DFT results

DFT (PBEsol) run on tetragonal ZnAgAsO4 (#82), (001) plane strained biaxially by +1.5%, remaining dimensions unchanged finished: static εr = 8.9
optPBE-vdW run on orthorhombic WTiGe2Si2 (#22) finished: theoretical E_gap = 0.00 eV
DFT (PBEsol) run on ScPtCo4 (F-43m) finished: average volume per atom = 12.5 A^3/atom
PET-MAD-S 1.6 (machine-learned potential) run on orthorhombic W2CSi (#26) finished: average volume per atom = 12.6 A^3/atom